[binary-encounter-Bethe (BEB) theory on Hartree-Fock orbitals with an ωB97M-V threshold] gaseous InO(OH), name: hydroxooxoindium (remark: not checked against measurements): peak total electron-impact ionization cross section = 7.80 Å², electron energy at the peak of the ionization cross section = 89 eV
[binary-encounter-Bethe (BEB) theory on Hartree-Fock orbitals with an ωB97M-V threshold] gaseous HfCl3(OSiH3), name: trichloro(siloxo)hafnium (remark: not checked against measurements; Hartree-Fock's electronic state may differ from DFT's): peak total electron-impact ionization cross section = 17.2 Å², electron energy at the peak of the ionization cross section = 74 eV
[binary-encounter-Bethe (BEB) theory on Hartree-Fock orbitals with an ωB97M-V threshold] gaseous SnHF2, name: difluorohydridotin: peak total electron-impact ionization cross section = 5.44 Å²
[binary-encounter-Bethe (BEB) theory on Hartree-Fock orbitals with an ωB97M-V threshold] gaseous SnF2(OH)2, name: difluorodihydroxotin (remark: not checked against measurements): peak total electron-impact ionization cross section = 8.08 Å², electron energy at the peak of the ionization cross section = 103 eV
[binary-encounter-Bethe (BEB) theory on Hartree-Fock orbitals with an ωB97M-V threshold] gaseous MoCl4(PMe3)2, name: tetrachlorobis(trimethylphosphine)molybdenum (remark: not checked against measurements; its ionization threshold is unsure; Hartree-Fock's electronic state may differ from DFT's): peak total electron-impact ionization cross section = 40.9 Å², electron energy at the peak of the ionization cross section = 71 eV
[binary-encounter-Bethe (BEB) theory on Hartree-Fock orbitals with an ωB97M-V threshold] gaseous LaCl3, name: lanthanum trichloride (remark: not checked against measurements; Hartree-Fock's electronic state may differ from DFT's): peak total electron-impact ionization cross section = 14.4 Å², electron energy at the peak of the ionization cross section = 68 eV
[binary-encounter-Bethe (BEB) theory on Hartree-Fock orbitals with an ωB97M-V threshold] gaseous Hf(CH2Ph)Cl3, name: (benzyl)trichlorohafnium (remark: not checked against measurements; Hartree-Fock's electronic state may differ from DFT's): peak total electron-impact ionization cross section = 27.0 Å², electron energy at the peak of the ionization cross section = 74 eV
[binary-encounter-Bethe (BEB) theory on Hartree-Fock orbitals with an ωB97M-V threshold] gaseous GaH3(OMe2), name: (dimethyl ether)trihydridogallium (remark: not checked against measurements): peak total electron-impact ionization cross section = 11.3 Å², electron energy at the peak of the ionization cross section = 77 eV
[binary-encounter-Bethe (BEB) theory on Hartree-Fock orbitals with an ωB97M-V threshold] gaseous AuMe(C2H4), name: (ethylene)(methyl)gold (remark: not checked against measurements; Hartree-Fock's electronic state may differ from DFT's): peak total electron-impact ionization cross section = 14.1 Å², electron energy at the peak of the ionization cross section = 76 eV
[binary-encounter-Bethe (BEB) theory on Hartree-Fock orbitals with an ωB97M-V threshold] gaseous IrI(CO)2, name: dicarbonyliodoiridium (remark: not checked against measurements; Hartree-Fock's electronic state may differ from DFT's): peak total electron-impact ionization cross section = 14.8 Å², electron energy at the peak of the ionization cross section = 76 eV
[binary-encounter-Bethe (BEB) theory on Hartree-Fock orbitals with an ωB97M-V threshold] gaseous ReO3(OH), name: hydroxotrioxorhenium (remark: not checked against measurements; Hartree-Fock's electronic state may differ from DFT's): peak total electron-impact ionization cross section = 9.01 Å², electron energy at the peak of the ionization cross section = 101 eV
[binary-encounter-Bethe (BEB) theory on Hartree-Fock orbitals with an ωB97M-V threshold] gaseous IrCp(CO), name: carbonyl(cyclopentadienyl)iridium (remark: not checked against measurements; Hartree-Fock's electronic state may differ from DFT's; a ground state's spin is unsure): peak total electron-impact ionization cross section = 18.7 Å², electron energy at the peak of the ionization cross section = 78 eV